SrCo2Sb2 [I4/mmm], (101) face, 12.0 Å slab by BEEF-vdW => magnetic moment per atom 0.40 μ_B/atom
Co7Ni2 [P-31m], (0001) surface, 12.0 Å film by GGA-PBEsol => magnetic moment per atom 1.45 μ_B/atom
Ir8Rh2Co [C2/m], (001) surface, 5.8 Å film by r²SCAN => magnetic moment per atom 0.71 μ_B/atom
TiVCoAl [F-43m], (110) surface, 6.3 Å film by GGA-PBEsol => magnetic moment per atom 0.59 μ_B/atom